Calculated properties

The 119Sn Mössbauer parameters of Ce3Sn7 [Cmmm, orthorhombic] was studied in DFT-r2SCAN, where its ⟨δ⟩ relative to CaSnO3 or SnO2 equals 2.31 mm/s.